## trigonal Mn2NiPt9 (space group No. 164), +2.4% biaxial strain in the (0001) plane, other dimensions held
PET-OMat-S (machine-learned potential) results
remark: without LO-TO splitting
maximum zone-center phonon frequency (no LO-TO splitting): 188 cm^-1

## trigonal BaP2S8Ti (space group No. 147), +4.5% biaxial strain in the (0001) plane
PBEsol results
energy relative to the unstrained structure: 20.34 meV per atom
avg. in-plane stress (+ = tension): 3.120 GPa

## orthorhombic CuLa2Ni (space group No. 38)
PBEsol results
heat of formation: -0.2 eV per atom

## rhombohedral As4In4MgSe (space group No. 160)
vdW-DF3-opt2 results
remark: doubtful: it includes the strain energy of another functional's geometry
heat of formation: -0.4 eV per atom